Simulation summary

orthorhombic GeScTe4 (Cmc21) (under 3 GPa) was studied in LDA, where its computed bandgap equals 0.0 eV.